Within rev-vdW-DF2, Hf(cyclo[C(CH2)CHCHCHCH]) adsorbed on Si-terminated HfSi(210) (axes b < c < a) is found to have a shortest bond from adsorbate Hf to surface Si of 2.57 Å, a shortest bond from adsorbate Hf to surface Hf of 3.11 Å, a shortest bond from adsorbate C to surface Hf of 2.56 Å, a longest Hf-C bond length within the adsorbate of 2.60 Å and a longest C-C bond length within the adsorbate of 1.47 Å.